Calculated properties

LDA on r²SCAN+rVV10 geometries gives a free-standing Hf0.5Zr0.5O2 slab (parent phase: polar orthorhombic Pca21, orientation: (011), cation layers: 8) (polar axis c, Hf and Zr in alternate planes, with 2 H2O taken up on each face per 37 Å² cell) (remark: not checked against measurements; includes the effect of the field from its faces' net charge; it may have no barrier to the lower form; only metastable) an excess energy per surface area (mean of both faces, relative to the crystal and free H2O at 0 K) of 0.233 J/m² and an energy relative to the bulk monoclinic (P21/c) phase and free H2O at 0 K of 111.5 meV per cation. one-shot HSE06 on r²SCAN+rVV10 orbitals and geometries predicts that a free-standing HfO2 slab (parent phase: polar orthorhombic Pca21, orientation: (011), cation layers: 8) (polar axis c, with 1 HCl taken up on each face per 37 Å² cell) (remark: not checked against measurements; includes the effect of the field from its faces' net charge; it may have no barrier to the lower form; only metastable) has an excess energy per surface area (mean of both faces, relative to the crystal and free HCl at 0 K) of 0.746 J/m² and an energy relative to the bulk monoclinic (P21/c) phase and free HCl at 0 K of 288.0 meV per cation. LDA on r²SCAN+rVV10 geometries predicts that a free-standing ZrO2 slab (parent phase: polar orthorhombic Pca21, orientation: (100), cation layers: 3) (polar axis c, bare) (remark: not checked against measurements; the film left that phase as it relaxed, and what it became depends on the search) has an excess energy per surface area (mean of both faces, relative to the crystal) of 1.629 J/m², an energy relative to the bulk monoclinic (P21/c) phase of 912.7 meV per cation and a magnitude of the difference between its faces' vacuum levels of 0.01 eV.